NdPd2Sn2 [I4/mmm] by DFT (PBEsol) -> V/N 22.2 Å³/atom
Ge4SSe2Te [I-42m] by HSE06 hybrid DFT -> calculated energy band gap 0.00 eV
InTeCl [C2/m] by r2SCAN+rVV10 -> heat of formation -0.82 eV/atom
Mn2Fe5Pd [P4mm] by DFT (PBEsol) -> ρ_calc 8.943 g cm⁻³, nearest-neighbor distance averaged over all atoms 2.436 Å, a-axis length 2.796 Å, length of lattice vector c 11.77 Å, avg. NN distance at the Pd site (8 neighbors) 2.624 Å
Ag3Cu2NiIn2 [R3m], at 20 GPa by r2SCAN meta-GGA -> a-axis length 4.298 Å, length of lattice vector c 21.15 Å, ρ_calc 10.88 g cm⁻³, nearest-neighbor distance averaged over all atoms 2.528 Å, shortest Ag–neighbor distance in the first coordination shell 2.588 Å, longest Ag–neighbour distance in the first coordination sphere 3.097 Å
SnGe6Se3Te4 [R3m], +1.5% biaxial strain in the (0001) plane by rev-vdW-DF2 -> calculated lowest direct bandgap 0.402 eV
BaAg2Ga [R-3m] by vdW-DF-C09 -> average DOS within approximately ±0.2 eV of the Fermi level 0.582 states/eV per atom, avg. Fermi velocity vF 5.412 10⁵ m/s, VRH shear modulus G 21.22 GPa, Young's modulus E in the Hill approximation 55.87 GPa, C11 96.54 GPa, C12 41.83 GPa
K2TeCl4Br2 [I4/mmm] by DFT (PBEsol) (remark: without LO-TO splitting) -> highest phonon wavenumber at q = 0 (without LO–TO splitting) 278 1/cm
InGa4AlP6 [Pmm2] by HSE06 hybrid DFT (remark: doubtful) -> effective mass of electrons 0.37 m₀
CaYPd4Si2P2 [P4mm], +3% uniaxial strain along [110] by SG4 -> optical reflectivity at a wavelength of 589 nm 47.40 %, index of refraction at 589 nm 2.667, index of refraction at 193 nm 1.884, k at 193 nm 1.766
Na3Ba3As2Bi [P-62m] by DFT (PBEsol) -> calculated energy band gap 0.71 eV
MgAu2Al [Fm-3m] by PET-OMAD-S (machine-learned potential) -> bulk modulus B 104 GPa
Mg2Ta3O8 [C2/m] by r2SCAN meta-GGA (remark: doubtful: a missing or small moment may come from starting with too little spin, or none) -> average DOS within approximately ±0.4 eV of the Fermi level 0.226 states/eV per atom
KBaSb [F-43m] by HSE06 hybrid DFT -> calculated energy band gap 1.78 eV
Fe2Co [I4/mmm] by r2SCAN+SOC -> magnetic moment per atom 2.44 Bohr magnetons per atom
LaNiAl [C2/m] by DFT (PBEsol) -> bulk modulus B 73 GPa